Computed values

Formula & Space group & Functional & Theoretical band gap [eV] \\
\hline
Nb$_2$CI$_2$ & P$\bar{3}$m1, No. 164 & r²SCAN+rVV10 & 0.00 \\